At the MACE-MPA-0 (machine-learned potential) level, Hf₄BiAsP₂ (P6̄m2) shows a shear modulus (Hill average) of 72.34 GPa, a Young's modulus (Hill average) of 183.1 GPa, an elastic constant C11 of 193.2 GPa, an elastic constant C12 of 79.39 GPa, an elastic constant C13 of 104.7 GPa and an elastic constant C33 of 213.0 GPa. According to PBEsol+DMFT, a molybdenum atom occupying a gallium lattice site (4-fold site) in α-Ga₄GeO₈ (doped with 25% molybdenum) has a largest lasting moment of a d shell in the paramagnet of 0.920 μB and a largest instantaneous moment of a d shell of 1.810 μB.